Calculations on SnGeHf2O8 (Cmm2, #35) with SevenNet-0+D3(BJ) (machine-learned potential) yield a formation energy from the elements of -2.7 eV per atom.
Calculations on InBN2 (Pmmn, #59) with rev-vdW-DF2 yield a formation energy from the elements of -0.1 eV per atom.